Calculated properties

With r²SCAN, we obtain for CaAg2In [Fm-3m] a spin polarization of the current (negative for minority spin) of 0.00 %, a minimum directional plasma frequency of 6.42 eV, a plasma frequency maximized over polarization directions of 6.42 eV, a ρ × λ of 11.6 10⁻¹⁶ Ω m², a minimum ρλ over the transport axes of 11.6 10⁻¹⁶ Ω m² and a highest ρλ among the transport axes of 11.6 10⁻¹⁶ Ω m². With r²SCAN, we obtain for the (100) surface of arsenopyrite-type RhP2 [P21/c] a surface energy of 1.18 J m⁻². With r²SCAN+rVV10, we obtain for Gd2 Os1 [Pnma] a volume of 23.9 Å^3/atom. With Boltzmann equation in r²SCAN+U+rVV10, we obtain for Cl1 S1 V1 [C2/m] (temperature: 300) (remark: without scattering by spins) an average lattice thermal conductivity at 300 K from the Boltzmann transport equation with r2SCAN+U of 11.74 W m-1 K-1, a smallest principal value of the lattice thermal conductivity tensor at 300 K from the Boltzmann transport equation with r²SCAN+U of 1.46 W m-1 K-1 and a κ_L,max/κ_L,min at 300 K from the r²SCAN+U phonon BTE of 14.33. With r²SCAN, with independent particles, we obtain for Co3B2 [P4/mbm] an extinction coefficient k of the film at 248 nm of 1.98 and an optical constant n of the film at a wavelength of 248 nm of 2.25. With HSE06, we obtain for Na2 Pt1 S3 [C2/m] a theoretical energy band gap of 2.05 eV. Calculations on ZrSiO3 [R-3] with r²SCAN+U+rVV10 yield an incompressibility of 118 GPa. With r²SCAN, we obtain for V3Rh5 [Amm2] a spectral width of the hyperbolic region of 0.00 eV, a C* value in CIELAB colour space of 0.0, a color coordinate L* of 87, a color coordinate a* of 0.00, a color coordinate b* of 0.0 and a minimum principal-axis plasma energy ħω_p,min of 2.80 eV. Calculations on ordered Cs₀.₅Rb₀.₅O [P6̄2m] with r²SCAN+rVV10 yield a net magnetization of 0.00 μB/atom. With r²SCAN, we obtain for Cd1 Ge2 Mg1 P4(110) [I4̄] a surface energy of 0.78 J m⁻². Calculations on Al1 O3 V1(0001) [R3̄] with r²SCAN yield a surface energy of 1.71 J m⁻². With r²SCAN, we obtain for Ga2 Mg1 N4 Sn1 [Pmn2₁] a heat of formation of -0.56 eV per atom.